{"compound": "KLiAgF6", "space_group": "P-31c", "method": "DFT (LDA)", "remark": "doubtful: it includes the strain energy of another functional's geometry", "formation energy [eV per atom]": -1.99}
{"compound": "NiCo2TiO6", "space_group": "R3", "method": "DFT-PBEsol", "formation energy [eV per atom]": -1.59}
{"compound": "ZrTiAg8", "space_group": "C2/m", "method": "MS-B86bl", "formation energy [eV per atom]": -0.03}
{"compound": "monoclinic Mg2Cd4Se4TeS", "space_group": "#8", "method": "DFT-PBEsol", "formation energy [eV per atom]": -0.74}